{"formula": "OH-terminated m-HfO2(001) (7.6 bridging OH nm⁻²)", "case": "Cl atom (in AlCl2; bonded to Al) of the adsorbed product of the step O-H* + AlCl3 → O-AlCl2* + HCl, coverage 0.95 per nm²", "xc": "r2SCAN ΔSCF on r2SCAN+rVV10 geometries", "remark": "not checked against measurements; the product may have lower forms", "chemical shift ΔEb of the chlorine 2p3/2 binding energy relative to chlorine bonded to aluminum in AlCl3 vapour [eV]": -2.90, "initial-state term of ΔEB(Cl 2p3/2) relative to Cl attached to Al in AlCl3 gas [eV]": -1.84, "core-hole screening part of the Cl 2p3/2 CLS relative to Cl bonded to Al in an isolated AlCl3 molecule [eV]": -1.06}